Computed values

formula & space group & system & method & result \\
\hline
face-centered cubic Au & - & under uniaxial strain of +3% in the [001] direction & DFT (PBEsol) & basal-plane ρλ 8.447 10⁻¹⁶ Ω m²; out-of-plane (c-axis) ρλ product 8.277 10⁻¹⁶ Ω m²; σ (uniaxial, tension positive) 1.549 GPa \\
Nb$_{2}$PtNi & P4/mmm, no. 123 & - & DFT (PBEsol) & basal-plane ρλ 7.468 10⁻¹⁶ Ω m²; out-of-plane (c-axis) ρλ product 7.444 10⁻¹⁶ Ω m²; isotropic Poisson ratio (VRH) 0.324 \\